Simulation summary

crystal; symmetry; case; method; result
CsPaO3; Fd-3m; -; DFT (r2SCAN); B0 96 GPa
Sc2Te2Se; Immm; -; DFT (r2SCAN); V/N 28.1 Å³ per atom
Fe4Al3; I4/mmm; -; DFT (r2SCAN); magnetic moment 0.00 μB/atom
Hf2TaO2N; Amm2; (031) slab; DFT (r2SCAN); specific surface energy 2.01 J m-2